* IrO2 (#136), H bound to the Ir vacancy, H next to 1 O: PBEsol on rescaled r2SCAN geometries (remark: not checked against measurements) interstitial H–vacancy binding energy without zero-point correction (positive = attractive) 1.83 eV, energy released when the vacancy captures an interstitial H atom (positive if exothermic, with r²SCAN zero-point correction) 1.87 eV
* O2Ru (#136), H bound to the Ru vacancy, H next to 1 O: r2SCAN+rVV10 on rescaled r2SCAN geometries (remark: not checked against measurements; run without spin, though r2SCAN would give the crystal moments; it has a very soft mode at the vacancy, so its vibrations are rough) energy released when the vacancy captures an interstitial H atom (positive if exothermic, with r²SCAN zero-point correction) 1.41 eV
* Pt (#225), H at a vacancy trap site, H next to 3 Pt: PBEsol on rescaled r2SCAN geometries (remark: run without spin, though r2SCAN would give the crystal moments) interstitial H–vacancy binding energy without zero-point correction (positive = attractive) 0.62 eV, energy released when the vacancy captures an interstitial H atom (positive if exothermic, with r²SCAN zero-point correction) 0.60 eV
* Mo (#229), H at a vacancy trap site, H next to 5 Mo: PBEsol on rescaled r2SCAN geometries interstitial H–vacancy binding energy without zero-point correction (positive = attractive) 1.04 eV, energy released when the vacancy captures an interstitial H atom (positive if exothermic, with r²SCAN zero-point correction) 1.17 eV
* TiSi (Pnma), H trapped at a vacancy of Ti, H next to 3 Ti and 4 Si: r²SCAN (remark: not checked against measurements) interstitial H–vacancy binding energy without zero-point correction (positive = attractive) 0.27 eV, interstitial H–vacancy binding energy including zero-point energy (positive = attractive) 0.29 eV
* CW (#187), H bound to the W vacancy, H next to 1 C: RPBE on rescaled r2SCAN geometries (remark: not checked against measurements) interstitial H–vacancy binding energy without zero-point correction (positive = attractive) 0.92 eV, energy released when the vacancy captures an interstitial H atom (positive if exothermic, with r²SCAN zero-point correction) 0.95 eV
* WN (Pm-3m), H trapped at a vacancy of N, H next to 4 W: RPBE on rescaled r2SCAN geometries (remark: not checked against measurements) interstitial H–vacancy binding energy without zero-point correction (positive = attractive) 1.04 eV, energy released when the vacancy captures an interstitial H atom (positive if exothermic, with r²SCAN zero-point correction) 1.02 eV
* MoN (#62), H bound to the N vacancy, H next to 6 Mo: r²SCAN (remark: not checked against measurements) interstitial H–vacancy binding energy without zero-point correction (positive = attractive) 2.16 eV, interstitial H–vacancy binding energy including zero-point energy (positive = attractive) 2.29 eV
* NTa (#187), H bound to the Ta vacancy, H next to 2 Ta and 4 N: r²SCAN (remark: not checked against measurements) interstitial H–vacancy binding energy without zero-point correction (positive = attractive) 1.29 eV, interstitial H–vacancy binding energy including zero-point energy (positive = attractive) 1.33 eV
* Cu (Fm-3m), H trapped at a vacancy, H next to 5 Cu: PBEsol on rescaled r2SCAN geometries interstitial H–vacancy binding energy without zero-point correction (positive = attractive) 0.27 eV, energy released when the vacancy captures an interstitial H atom (positive if exothermic, with r²SCAN zero-point correction) 0.27 eV
* AlCTi2 (#194), H bound to the C vacancy, H next to 6 Ti: RPBE on rescaled r2SCAN geometries (remark: not checked against measurements) interstitial H–vacancy binding energy without zero-point correction (positive = attractive) 0.40 eV, energy released when the vacancy captures an interstitial H atom (positive if exothermic, with r²SCAN zero-point correction) 0.49 eV
* Mo3Si (#223), H bound to the Si vacancy, H next to 3 Mo: PBEsol on rescaled r2SCAN geometries (remark: not checked against measurements) interstitial H–vacancy binding energy without zero-point correction (positive = attractive) 1.38 eV, energy released when the vacancy captures an interstitial H atom (positive if exothermic, with r²SCAN zero-point correction) 1.49 eV
* Al3Ti (#139), H bound to the Al vacancy, the lowest of the inequivalent Al sites, H next to 2 Ti and 2 Al: r2SCAN+rVV10 on rescaled r2SCAN geometries (remark: not checked against measurements) interstitial H–vacancy binding energy without zero-point correction (positive = attractive) 0.52 eV, energy released when the vacancy captures an interstitial H atom (positive if exothermic, with r²SCAN zero-point correction) 0.56 eV
* Ni (Fm-3m), H trapped at a vacancy, ferromagnetic, H next to 5 Ni: r2SCAN on rescaled RPBE geometries (remark: this functional tends to overestimate metals' moments) interstitial H–vacancy binding energy without zero-point correction (positive = attractive) 0.32 eV, H–vacancy binding energy (relative to interstitial H, positive for attraction, including RPBE zero-point energy) 0.33 eV
* Ni2Si (#62), H bound to the Si vacancy, H next to 5 Ni: r²SCAN (remark: not checked against measurements) interstitial H–vacancy binding energy without zero-point correction (positive = attractive) 1.16 eV, interstitial H–vacancy binding energy including zero-point energy (positive = attractive) 1.16 eV
* B2Ta (#191), H bound to the B vacancy, H next to 3 Ta and 4 B: RPBE on rescaled r2SCAN geometries (remark: not checked against measurements; the real crystal is probably full of vacancies, unlike this ideal one) interstitial H–vacancy binding energy without zero-point correction (positive = attractive) 1.52 eV, energy released when the vacancy captures an interstitial H atom (positive if exothermic, with r²SCAN zero-point correction) 1.53 eV
* AlN2Ti (#141), H bound to the Ti vacancy, H next to 1 N, one Al atom moved from its own site to a site of Ti: r2SCAN+rVV10 on rescaled r2SCAN geometries (remark: not checked against measurements; the lone vacancy reconstructs, with one Al atom moved from its own site to a site of Ti) interstitial H–vacancy binding energy without zero-point correction (positive = attractive) 2.12 eV, energy released when the vacancy captures an interstitial H atom (positive if exothermic, with r²SCAN zero-point correction) 2.10 eV
* NNb (#187), H bound to the Nb vacancy, H next to 2 Nb and 4 N: PBEsol on rescaled r2SCAN geometries (remark: not checked against measurements) interstitial H–vacancy binding energy without zero-point correction (positive = attractive) 0.76 eV, energy released when the vacancy captures an interstitial H atom (positive if exothermic, with r²SCAN zero-point correction) 0.80 eV
* NbAl3 (I4/mmm), H trapped at a vacancy of Al, the lowest of the inequivalent Al sites, H next to 2 Nb and 2 Al: RPBE on rescaled r2SCAN geometries (remark: not checked against measurements) interstitial H–vacancy binding energy without zero-point correction (positive = attractive) 0.79 eV
* RuSi (#221), H bound to the Si vacancy, H next to 2 Ru and 2 Si: RPBE on rescaled r2SCAN geometries (remark: not checked against measurements) interstitial H–vacancy binding energy without zero-point correction (positive = attractive) 1.12 eV, energy released when the vacancy captures an interstitial H atom (positive if exothermic, with r²SCAN zero-point correction) 1.17 eV
* AlMo3 (#223), H bound to the Mo vacancy, H next to 3 Mo and 1 Al: r2SCAN+rVV10 on rescaled r2SCAN geometries (remark: not checked against measurements) interstitial H–vacancy binding energy without zero-point correction (positive = attractive) 0.87 eV, energy released when the vacancy captures an interstitial H atom (positive if exothermic, with r²SCAN zero-point correction) 0.90 eV
* Al2Cu (#140), H bound to the Cu vacancy, H next to 2 Al: RPBE on rescaled r2SCAN geometries (remark: not checked against measurements; a site further from the vacancy may bind it more) interstitial H–vacancy binding energy without zero-point correction (positive = attractive) -0.05 eV, energy released when the vacancy captures an interstitial H atom (positive if exothermic, with r²SCAN zero-point correction) -0.05 eV
* NV2 (#162), H bound to the N vacancy, the lowest of the inequivalent N sites, H next to 6 V: r2SCAN+rVV10 on rescaled r2SCAN geometries (remark: not checked against measurements) interstitial H–vacancy binding energy without zero-point correction (positive = attractive) 0.61 eV, energy released when the vacancy captures an interstitial H atom (positive if exothermic, with r²SCAN zero-point correction) 0.60 eV
* RuTi (#221), H bound to the Ti vacancy, H next to 2 Ru and 2 Ti: r2SCAN+rVV10 on rescaled r2SCAN geometries (remark: not checked against measurements) interstitial H–vacancy binding energy without zero-point correction (positive = attractive) 0.97 eV
* NV (#187), H bound to the N vacancy, H next to 6 V and 8 N: r²SCAN (remark: not checked against measurements) interstitial H–vacancy binding energy without zero-point correction (positive = attractive) 0.96 eV, interstitial H–vacancy binding energy including zero-point energy (positive = attractive) 1.09 eV